Simulation summary

- clean Cu2O(111), surface Cu atom (bonded to O, and to O of the adsorbate; 0.6 Å below the adsorbate-free surface's top heavy atom) beside intact adsorbed acetylacetone (enol), coverage 0.81 per nm²: PBEsol ΔSCF on r²SCAN+rVV10 geometries (remark: its lab check passed, but had no case like this; another termination may be more stable; the surface is metastable, as it has a lower form; includes a rearrangement of the slab; less sure for a transition metal in a compound) Cu 2p3/2 core-level shift with respect to the substrate line 0.27 eV